r²SCAN predicts that cubic perovskite sodium antimonate (remark: doubtful) has an E − E(Pnma) of 84.50 meV per atom.
SevenNet-0 (machine-learned potential) gives cesium lead iodide (CsPbI3) (space group No. 140) an E − E(Pnma) of 31.03 meV per atom.